Computed values

non-crystalline InGaZnO₄ formed by cooling at 3 kelvin per picosecond, In atom (bonded to 5 O; 3.74 Å from the defect) at an O vacancy holding one H (charge -1; as H on metal; the missing O was bonded to 2 In and 1 Zn; nearest metals In at 1.8 Å, In at 1.8 Å, Zn at 2.0 Å, Ga at 3.0 Å and Ga at 3.4 Å)
functional: LAK on r2SCAN geometries
remark: such values missed their lab check, which had only other elements; a learned potential made the glass; metals trap two of the electrons, and in HSE06 such forms are almost never as stable as charge +1
¹¹⁵In C_Q: -75 MHz

rhodium telluride Rh₃Te₄ [C2/m, #12], crystal structure from r²SCAN, cell edges b, c, a in order of increasing length
functional: HSE06
average carrier speed at the Fermi level: 7.23 ×10⁵ m/s

methylated amorphous SiO₂ as a model for SiOCH, with 2.8 Si–CH₃ nm⁻² and 1.4 OH nm⁻², bis(cyclopentadienyl)cobalt adsorbed on a full inhibitor layer of (dimethylamino)trimethylsilane (bound by SiMe3(NMe2) + H* → SiC3H9* + C2H7N; 0.7 per nm²), at a gas pressure of 10 Pa, in a 1.45 nm² simulation cell
functional: transition-state theory on HSE06-D3(BJ)//r2SCAN+rVV10
remark: not checked against measurements; one patch of a glass that a learned potential made; the slab may have a lower form; with estimated vibrations
log10(equilibrium coverage) of the molecularly adsorbed species at 250 °C, as a fraction of sites and with reactions neglected: -6.6

stepped 4H-SiC(0001) surface with bilayer steps, H-terminated except at the reaction site, reaction SiCl2(g) + CH3* → CH2(SiHCl2)* (insertion in a surface bond) at a surface C atom at a step's edge, H on an adjacent C, 2.62 nm² surface cell
functional: r2SCAN+rVV10
remark: not checked against measurements
adsorption energy before reaction, E(adsorbed) − E(separated): -0.51 eV
reaction energy from separated reactants to product: -1.62 eV

Co interstitial in carbon-doped oxide (SiCOH) with CH3:Si = 2:3, charge state 0, averaged over cells
functional: r2SCAN
remark: not checked against measurements; the glass is a bond-switching model; charge or spin leaves the guest in some cells; an electronic state is unsure; a lower path may be missing; a saddle is unconfirmed
barrier for 10 Å migration out of its deepest site: 1.99 eV

Cr adatom on bare TiN(111), Ti-terminated
functional: transition-state theory on RPBE with rev-vdW-DF2's prefactor
remark: the same calculation in r2SCAN+rVV10 missed its lab check on barriers; the program warned about an electronic state; the slab's magnetism may be an artefact; only a scale, as the barrier is under 3 kT
Γ_hop per path in the easiest direction at 250 °C: 2.2e+11 s⁻¹
Γ_hop per path in the easiest direction at 400 °C: 3.6e+11 s⁻¹

gas-phase reaction SnH2(NMe2)2 → SnH(NMe2)2 + H
functional: a collision-limit estimate on ωB97M-V//PBE0-D3(BJ)
remark: not checked against measurements
maximum possible log10 k∞ at 200 °C, k∞ in s⁻¹: -15.6
maximum possible log10 k∞ at 300 °C, k∞ in s⁻¹: -9.8
maximum possible log10 k∞ at 400 °C, k∞ in s⁻¹: -5.8

scandium trialuminide [Pm3̄m, #221], substitutional Cr solute on the Sc site at a coherent (111) twin boundary
functional: r2SCAN
remark: not checked against measurements; the reference site may not be converged
segregation energy at the site closest to the fault plane (negative = bound): -0.038 eV
E_seg at the most stable site near the fault, negative for binding: -0.089 eV
change in fault energy per 1% of sites, estimated for a dilute random solid solution: -0.6 mJ/m²